[HSE06+D3] rhombohedral Zn4AlSbTe4 (space group R3m): calculated E_gap = 2.16 eV